Simulation summary

We ran LDA on CoRh<sub>5</sub> in P2/m (spins up-up-down) and found that its net spin moment is 0.12 Bohr magnetons per atom. When titanium(IV) oxide(B) (+1% uniaxial strain along [100]) is calculated with PBEsol, the strain-induced change in total energy is 0.676 meV per atom and the uniaxial normal stress (compression negative) is 2.021 GPa. We ran r²SCAN on GeO<sub>6</sub>PbTi<sub>2</sub> in Fm-3m (at 8 GPa) and found that its cell parameter a is 7.703 Å, its density ρ is 6.852 g cm⁻³ and its mean nearest-neighbour (NN) spacing is 2.085 Å. When MnPdPtO6 in P312 is calculated with r²SCAN, the net spin moment is 0.33 Bohr magnetons per atom. When HfTiO<sub>4</sub> (hafnium titanate) in P-42<sub>1</sub>m (+0.5% biaxial strain in the (001) plane) is calculated with PBEsol, the ε<sub>zz</sub> (z normal to the (001) plane) is -0.305 %. When Pt<sub>4</sub>SSe<sub>6</sub>Te in P3m1 is calculated with r²SCAN+D3(BJ), the near-Fermi-level density of states (DOS, window half-width ≈ 0.4 eV) is 0.248 states/eV per atom, the Hill shear modulus is 30.26 GPa, the E<sub>VRH</sub> is 74.65 GPa, the elastic stiffness coefficient c<sub>11</sub> is 176.7 GPa, the elastic stiffness coefficient c<sub>12</sub> is 56.44 GPa and the elastic stiffness coefficient c<sub>13</sub> is 30.87 GPa. When Pt8Al in I4/mmm (-3% uniaxial strain along [001]) is calculated with vdW-DF-C09, the near-Fermi-level density of states (DOS, window half-width ≈ 0.2 eV) is 0.919 states/eV per atom, the strain-induced change in total energy is 5.324 meV per atom and the uniaxial normal stress (compression negative) is -3.445 GPa. We ran r²SCAN on Cl<sub>5</sub>Fr<sub>4</sub>IK<sub>2</sub> in P-3m1 (at 4 GPa) and found that its CBM effective mass is 0.42 m0. When BaLaFeRuO6 in P-421m is calculated with PBEsol, the mean atomic volume is 12.0 Å^3/atom. When Al<sub>2</sub>BiIn<sub>8</sub>P<sub>8</sub>Sb in Pm (-1% biaxial strain in the (010) plane) is calculated with PET-OMat-S (machine-learned potential), the mean atomic volume is 27.1 Å^3/atom. We ran SevenNet-0 (machine-learned potential) on CoIr<sub>3</sub>Ru<sub>2</sub> in Amm2 (-1% uniaxial strain along [100]) and found that its mean atomic volume is 13.8 Å^3/atom. We ran r²SCAN on Co<sub>10</sub>MoTa in R-3 and found that its net spin moment is 1.10 Bohr magnetons per atom. When Cd2Zn5Te7 in R3m (+0.5% biaxial strain in the (0001) plane) is calculated with r²SCAN, the mean atomic volume is 30.6 Å^3/atom. We ran DD-r²SCANH on C<sub>4</sub>HN<sub>5</sub> in P2<sub>1</sub>/c and found that its calculated lowest direct bandgap is 6.898 eV. When Ag<sub>2</sub>AsInS<sub>4</sub> in I-4 is calculated with SevenNet-0+D3(BJ) (machine-learned potential), the E<sub>f</sub> is -0.25 eV atom⁻¹. When HfMo<sub>6</sub>P<sub>4</sub> in P-6m2 (at 3 GPa) is calculated with HSEsol, the near-Fermi-level density of states (DOS, window half-width ≈ 0.4 eV) is 0.459 states/eV per atom. When PbZrO<sub>3</sub> (lead(II) zirconate) in Pbam (+3% biaxial strain in the (001) plane) is calculated with evGW0@r²SCAN, the calculated lowest direct bandgap is 3.872 eV. When Cs<sub>2</sub>F<sub>5</sub>In in P4/mmm is calculated with vdW-DF2, the mean atomic volume is 24.8 Å^3/atom. When Fe<sub>5</sub>Ge<sub>2</sub> in Ibam (-1% biaxial strain in the (001) plane) is calculated with PBEsol, the cell parameter a is 5.605 Å, the lattice parameter b is 11.03 Å, the lattice parameter c is 5.324 Å, the density ρ is 8.568 g cm⁻³, the mean nearest-neighbour (NN) spacing is 2.417 Å and the shortest bond length from Fe to its first coordination sphere is 2.410 Å. We ran PBEsol on Fe<sub>5</sub>Mn<sub>4</sub>Zr in P4/mmm (at 6 GPa) and found that its elastic stiffness coefficient c<sub>13</sub> is 217.1 GPa, its elastic stiffness coefficient c<sub>33</sub> is 337.7 GPa, its elastic stiffness coefficient c<sub>44</sub> is 110.3 GPa, its highest spin magnetic moment among all atomic sites is 1.798 μB, its Poisson's ratio (Voigt–Reuss–Hill average) is 0.352 and its longitudinal wave velocity of the polycrystalline aggregate is 6.471 km/s. We ran PBEsol on As<sub>5</sub>Ga<sub>3</sub>In<sub>2</sub> in Imm2 and found that its E<sub>f</sub> is -0.25 eV atom⁻¹. When CdPt<sub>2</sub>Sc in P4/mmm (on the lattice of ScPt2Zn) is calculated with r²SCAN, the calculated bandgap energy is 0.00 eV. We ran r²SCAN on C<sub>2</sub>NTi<sub>3</sub> in Immm (at 6 GPa) and found that its mean atomic volume is 9.7 Å^3/atom. When CoPt<sub>3</sub>Si<sub>4</sub>Sr<sub>2</sub> in P-4m2 is calculated with r²SCAN+rVV10, the E<sub>f</sub> is -0.85 eV atom⁻¹.